CdAl2S3Se [P1, triclinic], Cl substitutional on Se, on 1 of 5 sublattice sites by r²SCAN -> calculated widest gap near the Fermi level 2.769 eV, calculated gap between filled and empty levels 0.000 eV
Pt3Si [C2/m], Au substituting for Pt (site 1 of 3), 1 in 24 by LDA (remark: doubtful: it includes the strain energy of another functional's geometry) -> substitution energy 0.95 eV
Mg2Pb2SnS5 [R3m, rhombohedral], (11-20)-oriented surface, d_slab = 7.9 Å by GGA-PBEsol (remark: doubtful: the cells may differ in a second way, such as a distortion that only some of them made, so their differences needn't come from the stated change) -> calculated smallest direct gap 1.578 eV
ScAu8Ag2, (100) film, about 14 Å thick (on the ordered crystal's own axes), with Li for the outermost Ag by GGA-PBEsol -> mean distance to the nearest neighbour 2.771 Å, height between the outermost atoms 13.10 Å, distance from a replaced site to the nearest atom of the rest of the film 2.652 Å
Ta4Nb3V [P4/mmm], neutral Nb-on-V antisite, 32-atom cell, from the pure elements by optB88-vdW (remark: doubtful: it includes the strain energy of another functional's geometry) -> defect formation energy 0.06 eV
RuPt4Cu2Al [P4/mmm], neutral Cu vacancy (next to 4 Al and 8 Pt), 32-atom cell, from the pure elements by SOGGA (remark: doubtful: it includes the strain energy of another functional's geometry) -> defect formation energy 1.23 eV
In6Sn [R-3], Pb substituting for Sn, 1 in 5 by r²SCAN (remark: doubtful: it includes the strain energy of another functional's geometry) -> substitution energy -0.04 eV
Ca3RuFe2O9 [P-3m1, trigonal] by r²SCAN+rVV10 -> volume 11.0 Å³/atom
In2Ga4PAs5 [P3m1, trigonal] by LDA (remark: doubtful: it includes the strain energy of another functional's geometry) -> energy of formation -0.26 eV/atom
CuFeI4 [C2, monoclinic], neutral Cu vacancy, 36-atom cell, chemical potentials of the pure elements by r²SCAN (remark: doubtful: it includes the strain energy of another functional's geometry) -> defect formation energy 0.78 eV
Sc2TeS [P63/mmc, hexagonal], neutral S vacancy, 32-atom cell, chemical potentials of the pure elements by r²SCAN -> defect formation energy 5.23 eV
InGa2AlO6 [R-3, rhombohedral], neutral interstitial Al, 40-atom cell, chemical potentials of the pure elements by WC (remark: doubtful: it includes the strain energy of another functional's geometry) -> defect formation energy 0.79 eV